DFT results

Crystal	Space group	System	Functional	Remark	Result
4H-silicon carbide	-	As substitutional on Si neighboring a Si vacancy, hk configuration on the Si sublattice, M = 1 μB (q = -2) and 0 μB (q = -3), metastable geometry in the -2 charge state	DD-r2SCAN	-	ΔQ (-2/-3) 0.75 amu^½ Å; maximum displacement of any atom between the q = -2 and q = -3 geometries 0.07 angstrom
CH3O adlayer/Al-terminated D0₂₃-ZrAl3(110)	-	slab area 1.47 × 10⁻¹⁴ cm² per cell	r2SCAN+rVV10//rev-vdW-DF2	not checked against measurements; the surface itself rearranges; at best metastable in rev-vdW-DF2; may be far too high, as forms that rebuild the surface were set aside	adsorbate formation energy, averaged over all adsorbates at 12.2/nm², with respect to CH4(g), H2O(g) and H2(g) 0.04 eV; adsorbate formation energy, averaged over all adsorbates at 16.3/nm², with respect to CH4(g), H2O(g) and H2(g) 0.99 eV
low-density amorphous structure of InGaZnO4 at 4.75 grams per cubic centimetre	-	O atom (bonded to 1 In, 1 Ga and 2 Zn; 3.11 Å from the defect) at two interstitial H from a split H2 (charge 0; as one H on metal and a hydroxyl; the metals nearest to either H are In at 1.7 Å, Zn at 2.4 Å, Zn at 2.4 Å, In at 2.8 Å and Zn at 3.4 Å)	LAK on r2SCAN geometries	such values missed their lab check; a learned potential made the glass; the structure isn't a minimum in HSE06	¹⁷O C_Q -2.63 MHz
Ga DB (N_3 back-bonds) with added O, Si3N4 on polar GaN, near-interface	-	interface 1 (Si3N4 on Ga-polar GaN(0001)), 0.6 Å into the GaN	DFT-r2SCAN	one site in one model; shallow levels aren't counted; a lower structure may be missing; the passivant also bonds to other atoms	q (E_VBM ≤ EF ≤ E_CBM, GaN) -1 e
clean amorphous Al2O3	-	C atom (bonded to H, N and C; one of 2 alike) of intact adsorbed pyridine, adsorbed at an areal density of 0.90/nm²	HSE06 ΔSCF on r2SCAN+rVV10 geometries	not checked against measurements; one small patch, and a learned potential made the glass; a bond of the surface opens	C 1s binding energy shift with respect to C bonded to H, N and C in pyridine vapor 1.44 eV
initially bare Rh(111), after adsorbing 1.3 S per nm²	-	0.75 nm² cell	r2SCAN+rVV10	from a provisional projection; r2SCAN+rVV10's magnetism here may be an artefact	avg. S-Rh ICOHP (fcc hollow, added S bonded to 3 Rh) -3.41 eV; mean ICOBI bond order of the S–Rh bonds of an fcc-site S adatom bonded to 3 Rh 0.57
a-GaZnO (Ga:Zn = 1:5)	-	Zn atom (with a share of the trapped electrons; neighbours O at 1.91, 1.97 and 2.25 Å; nearest metal Zn at 2.49 Å; 4.9 Å from the defect) at interstitial H (charge -1; as a hydroxyl; nearest metals Zn at 2.5 Å, Zn at 2.5 Å, Zn at 2.8 Å, Zn at 2.9 Å and Ga at 3.0 Å)	LAK ΔSCF on r2SCAN geometries	not checked against measurements; a learned potential made the glass; metals trap two of the electrons, and in HSE06 such forms are almost never as stable as charge +1; includes a lasting rearrangement of the glass; without the cell's charged background, about 0.2 eV higher per unit of positive charge	Zn 2p core-level binding energy shift relative to the Zn average in the defect-free film 0.20 eV
hydroxylated m-HfO2(001) with 7.6 bridging OH/nm²	-	band of the O-H stretch of hydrogen-bonded OH bonded to two Hf (the lower in wavenumber of 2 such; one mode per cell) at the reacting site before the step O-H* + O-HfCl3* → (O)2HfCl2* + HCl (earlier: HfCl4 binds at O-H and loses Cl as HCl; one surface proton had also moved), computational cell 1.1 nm² in area	DFT-PBEsol	not checked against measurements	surface-normal component of the infrared intensity per cell 0.8 km/mol
a-InGaO (In:Ga = 2:1)	-	O atom (bonded to 2 In and 2 Ga; 3.28 Å from the defect) at interstitial H (charge +1; as a hydroxyl; nearest metals In at 2.6 Å, In at 2.6 Å, In at 2.8 Å, Ga at 2.8 Å and Ga at 3.0 Å)	DFT-r2SCAN	not checked against measurements; a learned potential made the glass; without the cell's charged background, about 0.2 eV higher per unit of positive charge; with the core hole its sign may differ	initial-state contribution to the O 1s binding energy shift from the average over O atoms in the defect-free film 0.28 eV; initial-state O 1s core-level shift (CLS) from the same atom's binding energy in the pristine structure 0.20 eV
titanium disilicide (TiSi2)	#70	vacancy-assisted Rh migration, starting from Rh_Si + V_Si, lowest-energy pair with Rh moved to the Ti site, axes a < b < c	RPBE on r2SCAN geometries	not checked against measurements; activation energies built on it missed their lab check	activation energy for migration in three dimensions 1.34 eV; E_saddle,max (solute hops) − E_min (solute–vacancy pair) 1.35 eV
Mg:HfO2, tetragonal P42/nmc, 3.12% cation-site substitution with 1.56% compensating and 1.56% additional uncompensated O-site vacancies	-	fully relaxed, single Hf31MgO62 SQS	DFT-HSE06	not checked against measurements; the tetragonal cell is distorted, and is tetragonal only on average; the cell is held, and may deform if free	average high-frequency dielectric constant ε∞ 4.53
c-indium oxide	-	Be substitutional on In, Be displaced from the C2 In site on relaxation, q = +3, without phonon-carrier scattering, 1×10²⁰ defects/cm³	r2SCAN + T-matrix and Boltzmann transport	this method missed its lab check on dopants that give free carriers; the defect's scattering is probably a little low	300 K lattice thermal conductivity with phonon MFPs boundary-limited to 20 nm 3.10 W/m-K; 300 K lattice thermal conductivity with phonon MFPs boundary-limited to 100 nm 4.80 W/m-K; 300 K lattice thermal conductivity with phonon MFPs boundary-limited to 1000 nm 7.89 W/m-K
MgO	Fm-3m	interstitial Na, charge +1, no free-carrier scattering	HSE06 (partly with r2SCAN force constants) + T-matrix and Boltzmann transport	the same calculation in r2SCAN missed its lab check on dopants that give free carriers; the defect's scattering is probably a little low; may not be converged in the phonon mesh	n_defect for a 10% reduction in κL at 300 K 1.2e+19 cm⁻³; n_defect for a 50% reduction in κL at 300 K 2.2e+20 cm⁻³
Ni-Al compound Ni2Al3	#164	vacancy-assisted Fe migration, occupying the Ni lattice site, associated with a missing Ni atom	PBEsol on r2SCAN geometries	-	Fe magnetic moment at the saddle point 0 μ_B
transition state for the gas-phase ligand-exchange reaction WOCl4 + GeH4 → WH(O)Cl3 + GeH3Cl	-	singlet PES	ωB97X-D3(BJ)	-	absolute frequency of the imaginary mode 206 1/cm; r_W–Ge (extra reactant–reactant bond) 3.20 angstrom; order of the additional tungsten-germanium bond between the two reacting species from Mayer analysis 0.17; q_Hirshfeld (first reactant fragment) -0.13 e
initially bare Ge(100), with buckled dimers (p(2×2)), after adsorbing 3.1 S per nm²	-	reaction S(g) → S(surface), 1.28 nm² cell	HSE06//r2SCAN+rVV10	r2SCAN+rVV10 missed its lab check on metals; a rebuilt layer, which a real surface needn't reach	average reaction energy from zero to this coverage -3.93 eV